Computed values

When the ligand transfer F* + Al(CH3)3 → CH3* + AlF(CH3)2, which hands CH3 to a top Hf atom (originally bonded to 5 F and 3 O; already with 2 CH3 in place of as many F) on fluorinated monoclinic HfO2(-111), with 18.3 F per nm² (1.31 nm² cell) is calculated with r2SCAN+rVV10 (remark: the saddle covers only part of the step; the starting surface has a lower form; the surface is metastable, as it has a lower form), the r(C-Hf) at the TS, bond formed is 2.73 angstrom, the r(Al-F) at the TS, bond formed is 1.91 angstrom, the aluminum-carbon distance in the transition-state geometry, for the bond that breaks is 2.06 angstrom, the F–Hf distance at the saddle point, shorter of two bonds broken by the reaction is 2.04 angstrom, the F-Hf distance at the transition state, a bond that the reaction breaks, longer of two is 3.33 angstrom and the ω$_{imag}$ at the TS, lower bound on its absolute value is 56 cm-1.